Simulation summary

- WZr3HfC5 (R3m, #160), tantalum replacing hafnium, 1 in 4: DFT (LDA) (remark: doubtful: the cells may differ in a second way, such as a distortion that only some of them made, so their differences needn't come from the stated change) density of states within about 0.4 eV of the Fermi level 0.220 states/eV per atom
- PdSr3Ba (Pm-3m, #221), potassium replacing barium, 1 in 8: DFT-r2SCAN lattice constant a 6.158 Å, mean distance from the doped site to its 12 nearest neighbours 4.354 Å, change in volume per atom 0.176 %
- Al2AuPtCa (P4/nmm, #129), neutral nitrogen in an interstitial position, 30-atom cell, from the pure elements: DFT-HSE06 (remark: doubtful: it includes the strain energy of another functional's geometry) formation energy 0.30 eV
- ordered Ta0.75Nb0.25Co3 (Im-3m, #229): MACE-MPA-0 (machine-learned potential) bulk modulus 240 GPa
- AlNi (P-3m1, #164): DFT-PBEsol density of states within about 0.4 eV of the Fermi level 1.136 states/eV per atom
- ZrO2 (C2/m), (010) surface, 10.4 Å film: TASK ionization energy 5.70 eV
- CrTiN2 (P-3m1, #164), indium replacing chromium (site 2 of 2), 1 in 12: PBEsol+DMFT (remark: not the ground state) largest lasting moment of a d shell in the paramagnet 2.950 μB, largest instantaneous moment of a d shell 3.164 μB
- InRuLa3 (R3c, #161), magnesium replacing indium, 1 in 6: HSEsol density of states within about 0.4 eV of the Fermi level 0.601 states/eV per atom
- Cd2Zn4S3Se3 (Pm), Sb substituting for Se (site 2 of 3), 1 in 6: r²SCAN+D3(BJ) (remark: doubtful) net spin moment of the cell 0.333 μB, largest spin moment on one atom 0.088 μB
- TiPtAuCu (I-4m2): DFT-r2SCAN mean Fermi velocity 1.688 10⁵ m/s
- Ca2Fe2Ge2N (C2/m), (010) surface, 5.9 Å film: DFT-HSE06 theoretical band gap 0.00 eV
- MnVS4 (P-1, #2): r²SCAN+rVV10 volume 17.9 Å³ per atom
- Lu8CNO6 (Fm-3m, #225): MACE-MPA-0 (machine-learned potential) transverse speed of sound in a polycrystal 2.487 km/s, elastic Debye temperature 349.6 K
- MnYbSb2 (P4/nmm, #129): DFT-PBEsol (remark: 4f levels left out; 4f moments left out) theoretical gap between filled and empty levels 0.000 eV
- CsCl-type ZnSc(110) surface, 11.7 Å film: DFT-r2SCAN mean distance to the nearest neighbour 2.859 Å, distance between the film's outermost nuclei 9.436 Å, shortest distance between two atoms 2.842 Å
- ordered PbSe0.25S0.75 (Cmmm, #65): DFT-PBEsol bulk modulus 59 GPa
- SnTiHf2S8 (C2/m, #12): r²SCAN+D3(BJ) formation energy -1.46 eV per atom
- Ni2Cu4Pd (P-1, #2): DFT-r2SCAN lattice constant a 4.400 Å, lattice constant b 4.404 Å, lattice constant c 4.417 Å, density 9.725 g/cm³, mean distance to the nearest neighbour 2.493 Å, mean distance from Cu to its 12 nearest neighbours 2.545 Å
- Pd2Pt4Nb, (110)-cut slab, about 11 Å thick (on the ordered crystal's own axes): DFT-r2SCAN work function 5.08 eV
- Pt4Rh4Ru(100) surface (I4/mmm, #139), 8.2 Å film: DFT-PBEsol surface energy 2.61 J/m²
- SnBr2(10-11) surface (P63/m, #176), 8.1 Å film: DFT-r2SCAN surface energy 0.09 J/m²
- In4Ni4Ca3(001) surface (I-43m, #217), 11.5 Å film: HISS density of states within about 0.2 eV of the Fermi level 0.421 states/eV per atom
- BiBaLiI3Cl3 (P1, #1): AM05 (remark: doubtful: it includes the strain energy of another functional's geometry) formation energy -1.40 eV per atom
- Re6Cl17F (Cm, #8): rVV10 (remark: doubtful) theoretical widest gap near the Fermi level 0.796 eV
- ordered LaPt2Ga1.5Al0.5 (P-4m2, #115), neutral platinum antisite on the gallium site (4-fold site), 30-atom cell, from the pure elements: DFT-HSE06 (remark: doubtful: it includes the strain energy of another functional's geometry) formation energy 0.52 eV
- Ag4Pt3Rh4Pd (Cm, #8): DFT-r2SCAN density 13.90 g/cm³, mean distance to the nearest neighbour 2.706 Å, lattice constant a 9.552 Å, lattice constant b 5.529 Å, lattice constant c 8.424 Å, β of the conventional cell 124.5 °
- Ag6BiPSe8 (F-43m): DFT-HSE06 theoretical band gap 0.00 eV
- AlCl3, tin replacing aluminum in a sheet, 1 in 8: DFT-HSE06 ionization energy 6.29 eV
- Ga3NP2 (R3, #146), neutral oxygen in an interstitial position, 24-atom cell: PBEsol0 theoretical widest gap near the Fermi level 1.256 eV, theoretical gap between filled and empty levels 1.256 eV
- AlV8Ge2(001) surface (C2/m, #12), 11.2 Å film: r²SCAN+D3(BJ)-ATM (remark: doubtful: it includes the strain energy of another functional's geometry) surface energy 2.51 J/m²
- Zn2CaRb2Se2S2 (Cm, #8): DFT-PBEsol theoretical band gap 1.92 eV
- ZnGeN2 (R3m), neutral Ge vacancy, 28-atom cell: PBEsol+D3 (remark: doubtful: the moment doesn't fit the electron count, so bands are partly filled on this k-mesh) net spin moment of the cell 1.777 μB, largest spin moment on one atom 0.992 μB